Computed values

An oxygen vacancy next to carbon on the oxygen site (V_O–C_O) in quartz (silica) (space group P3221, trigonal) (overall spin moment 0 μB when the defect charge is +2, 1 μB when it is +1) was studied in r2SCAN (remark: an unsure charge correction; such energies were too low in their lab check), where its vertical emission energy if radiative (electron capture at charge +2) equals 5.17 eV and its vertical photoionization energy (hole release from charge +2) equals 1.44 eV. Tungsten on the hafnium site next to tin on the hafnium site (W_Hf–Sn_Hf) in baddeleyite-type hafnium oxide (charge 0, spin 1, about C1 symmetry, nucleus: O with 1 W at 2.02 Å and 2 Hf at 2.06 to 2.15 Å, 2.02 Å from the atom with the most spin) was studied in r2SCAN on HSE06 geometries (remark: in a test radical the isotropic part was over 25% off the all-electron value), where its isotropic ¹⁷O hyperfine coupling a equals -4.32 MHz and its axial ¹⁷O hyperfine coupling b (A∥ = a + 2b) equals -2.06 MHz.